First-principles data

## ferroelectric lithium metatantalate [R3c, #161], -2.4% (11-20) biaxial strain
PET-OMAD-S+D3(BJ) (machine-learned potential) results
energy difference ΔE with respect to the unstrained lattice: 11.49 meV/atom
⟨σ∥⟩ (tension positive): -7.701 GPa

## Ga5P2As2Sb [Cm, #8], (001)-plane biaxial strain: -4.5%, cell clamped out of plane
PBEsol results
energy difference ΔE with respect to the unstrained lattice: 54.73 meV/atom
⟨σ∥⟩ (tension positive): -9.309 GPa

## TiHfPbSrO6 [Pmm2, #25], -2.4% [100] uniaxial strain
PET-MAD-S 1.6 (machine-learned potential) results
energy difference ΔE with respect to the unstrained lattice: 5.527 meV/atom
longitudinal stress in uniaxial tension (+) or compression (−): -5.500 GPa

## Ge2SSe, 2D slab, ε_biax = +2% in plane
SevenNet-l3i5 (machine-learned potential) results
energy difference ΔE with respect to the unstrained lattice: 3.757 meV/atom
avg. in-plane σ2D (tension > 0): 0.692 N/m

## TiRu3O8 [Immm], +1.6% biaxial strain in the (001) plane, other dimensions held
r²SCAN results
remark: doubtful
energy difference ΔE with respect to the unstrained lattice: 10.37 meV/atom

## Mg3PAs [Pmm2, #25], +1.5% (010) biaxial strain
SevenNet-l3i5 (machine-learned potential) results
energy difference ΔE with respect to the unstrained lattice: 3.553 meV/atom
⟨σ∥⟩ (tension positive): 1.607 GPa

## delta-molybdenum mononitride [P6_3mc, #186], under uniaxial strain of +2% in the [0001] direction, other dimensions fixed
MACE-MPA-0 (machine-learned potential) results
remark: doubtful
energy difference ΔE with respect to the unstrained lattice: 9.908 meV/atom
longitudinal stress in uniaxial tension (+) or compression (−): 15.66 GPa

## NbP [I41md], -1% uniaxial strain along [001]
LDA results
energy difference ΔE with respect to the unstrained lattice: 1.208 meV/atom
longitudinal stress in uniaxial tension (+) or compression (−): -2.335 GPa

## Cs3Cl2Br [Immm, #71], -3.6% [100] uniaxial strain
PBEsol results
energy difference ΔE with respect to the unstrained lattice: 2.172 meV/atom
longitudinal stress in uniaxial tension (+) or compression (−): -0.417 GPa

## zinc-blende beryllium selenide [F-43m, #216], +4.5% shear, axes [110] and [001]
GFN1-xTB (tight binding) results
energy difference ΔE with respect to the unstrained lattice: 9.425 meV/atom
shear stress τ: 3.950 GPa

## InGa5N4As2 [Cm], +3% uniaxial strain along [010]
MACE-MPA-0 (machine-learned potential) results
energy difference ΔE with respect to the unstrained lattice: 3.788 meV/atom
longitudinal stress in uniaxial tension (+) or compression (−): 2.586 GPa

## TiMo2SnS8 [C2/m], +0.75% uniaxial strain along [100]
MACE-MPA-0 (machine-learned potential) results
energy difference ΔE with respect to the unstrained lattice: 0.256 meV/atom
longitudinal stress in uniaxial tension (+) or compression (−): 0.532 GPa

## baddeleyite-type TaNO, under uniaxial strain of -3.6% in the [001] direction, other dimensions fixed
PET-OMAD-S (machine-learned potential) results
energy difference ΔE with respect to the unstrained lattice: 20.68 meV/atom
longitudinal stress in uniaxial tension (+) or compression (−): -16.90 GPa

## Ni3Co3FeMn [P4mm, #99], under uniaxial strain of +2% in the [110] direction, other dimensions fixed
MEAM (force field) results
energy difference ΔE with respect to the unstrained lattice: 4.094 meV/atom
longitudinal stress in uniaxial tension (+) or compression (−): 5.675 GPa

## Ga4P3As [Amm2, #38], +0.75% [100] uniaxial strain
GFN1-xTB (tight binding) results
energy difference ΔE with respect to the unstrained lattice: 0.362 meV/atom
longitudinal stress in uniaxial tension (+) or compression (−): 0.682 GPa

## high tridymite (silicon(IV) oxide), +2.4% [11-20] uniaxial strain
LDA results
energy difference ΔE with respect to the unstrained lattice: 4.339 meV/atom
longitudinal stress in uniaxial tension (+) or compression (−): 3.564 GPa

## Mg2STe [P3m1, #156], +1.2% (11-20) biaxial strain
PET-OMAD-S (machine-learned potential) results
energy difference ΔE with respect to the unstrained lattice: 1.445 meV/atom
⟨σ∥⟩ (tension positive): 0.726 GPa

## Sc2AlN3 [Immm, #71], +1% [001] uniaxial strain
PET-MAD-S 1.6 (machine-learned potential) results
energy difference ΔE with respect to the unstrained lattice: 1.432 meV/atom
longitudinal stress in uniaxial tension (+) or compression (−): 4.349 GPa

## Nb5Ti2 [C2/m, #12], -1% (001) biaxial strain
MACE-MPA-0 (machine-learned potential) results
energy difference ΔE with respect to the unstrained lattice: 0.976 meV/atom
⟨σ∥⟩ (tension positive): -0.879 GPa

## Zn2MgO3 [Cmc2_1, #36], -3% (001) biaxial strain
PBEsol results
energy difference ΔE with respect to the unstrained lattice: 14.71 meV/atom
⟨σ∥⟩ (tension positive): -6.626 GPa

## Ni4SiGe3 [Pm, #6], (001)-plane biaxial strain: +2%, cell clamped out of plane
PET-OMAD-S (machine-learned potential) results
energy difference ΔE with respect to the unstrained lattice: 11.06 meV/atom
⟨σ∥⟩ (tension positive): 6.599 GPa

## sodium bismuth disulfide [R-3m, #166], +1% [11-20] uniaxial strain
PET-MAD-S 1.6 (machine-learned potential) results
energy difference ΔE with respect to the unstrained lattice: 0.546 meV/atom
longitudinal stress in uniaxial tension (+) or compression (−): 0.720 GPa

## HfNa3F8 [Cmcm, #63], -1.5% (010) biaxial strain
PBE results
energy difference ΔE with respect to the unstrained lattice: 2.125 meV/atom
⟨σ∥⟩ (tension positive): -1.024 GPa

## GaSc2InN4 [I-4m2, #119], +3% shear, axes [100] and [001]
PET-OMat-S (machine-learned potential) results
energy difference ΔE with respect to the unstrained lattice: 3.524 meV/atom
shear stress τ: 3.986 GPa

## trigonal dilithium hexafluorozirconate, +0.5% (0001) biaxial strain
CHGNet 0.3.0 (machine-learned potential) results
energy difference ΔE with respect to the unstrained lattice: 0.159 meV/atom
⟨σ∥⟩ (tension positive): 0.399 GPa

## rutile titanium(IV) oxide, +1.5% (100) biaxial strain
LDA results
energy difference ΔE with respect to the unstrained lattice: 4.355 meV/atom
⟨σ∥⟩ (tension positive): 4.794 GPa

## In4TeSe2S [Fmm2, #42], -2% (001) biaxial strain
PBE results
energy difference ΔE with respect to the unstrained lattice: 4.041 meV/atom
⟨σ∥⟩ (tension positive): -1.105 GPa

## aluminum chloride oxide [Pmmn, #59], +2% [100] uniaxial strain
r2SCAN+rVV10 results
energy difference ΔE with respect to the unstrained lattice: 3.330 meV/atom
longitudinal stress in uniaxial tension (+) or compression (−): 3.741 GPa

## Pt2BaS3 [P4_12_12, #92], -1.6% (001) biaxial strain
PET-OMAD-S (machine-learned potential) results
energy difference ΔE with respect to the unstrained lattice: 3.271 meV/atom
⟨σ∥⟩ (tension positive): -1.399 GPa

## ZnMgO2 [R-3m, #166], -1% (0001) biaxial strain
rigid-ion Morse (force field) results
energy difference ΔE with respect to the unstrained lattice: 2.204 meV/atom
⟨σ∥⟩ (tension positive): -3.865 GPa

## WTiTe8 [P422, #89], (001)-plane biaxial strain: +2.4%, cell clamped out of plane
MACE-MPA-0 (machine-learned potential) results
energy difference ΔE with respect to the unstrained lattice: 9.656 meV/atom
⟨σ∥⟩ (tension positive): 1.991 GPa

## indium sesquitelluride [Imm2, #44], +1% [001] uniaxial strain
PBE results
energy difference ΔE with respect to the unstrained lattice: 0.199 meV/atom
longitudinal stress in uniaxial tension (+) or compression (−): 0.168 GPa